When NaMgAs (P4/nmm) is calculated with derived from the RPA on a second structure type (on r2SCAN's orbitals), the absolute RPA energy difference from the half-Heusler form is 93 meV per atom.

We ran derived from the RPA on a second structure type (on r2SCAN's orbitals) on As1 Cd1 Cs1 (P4/nmm) and found that its absolute RPA energy difference from the half-Heusler form is 534 meV per atom.